Computed values

- BaHgSe2 [Pmc2_1, orthorhombic], Se-on-Hg antisite defect, site 2b at 0.5 0.35 0.84, in the growth that favours it most: r2SCAN+rVV10 with HSE06 band edges (remark: further charges may be stable) formation energy ΔEf with the Fermi level at the center of the bandgap 0.86 eV